crystal  symmetry  system  functional  remark  average electron effective mass [mₑ]
trigonal ZrSiO₄ (zirconium orthosilicate)  P321  -  r2SCAN meta-GGA  -  0.72
tetragonal ordered In₀.₂₅Ga₀.₅Al₀.₂₅As  P4̄m2  -3.6% uniaxial strain parallel to [100]  GGA-PBEsol  doubtful: the gap is so narrow that the bands may be inverted  0.03
orthorhombic CdClHgP  Pmm2  (010) biaxial strain, ε = -1.2%  PBEsol+D3  -  0.17
trigonal ordered Sn₀.₂₅Ge₀.₂₅Si₀.₅O₂  P3  -  GGA-PBE  -  0.65
Sc3Ga2Al3N8  Cm  -  DFT-LDA  -  0.69
orthorhombic FNPbSn  Amm2  -  DFT-LDA  -  0.21
trigonal BInN₂  P3m1  -  GGA-PBE  -  0.18
cubic PTO  Pm3̄m  4 GPa  GGA-PBEsol  doubtful  0.63
CuH2AsO4  Pna21  -1.5% uniaxial strain along [010]  GGA-PBE  doubtful: the gap is so narrow that the bands may be inverted  0.52
tetragonal bismuth gallium oxide BiGaO₃  I4/mcm  -  GGA-PBE  -  0.26
orthorhombic potassium copper niobium selenide KCu₂NbSe₄  Ama2  2 GPa  SCAN  -  1.38
tetragonal ordered Hf₀.₂₅Zr₀.₇₅O₂  P4̄m2  -  GGA-PBE  -  0.88